scandium tantalate (C2/c) by DFT (PBEsol) → average Sc-site bond length (8 nearest neighbors) 2.230 Å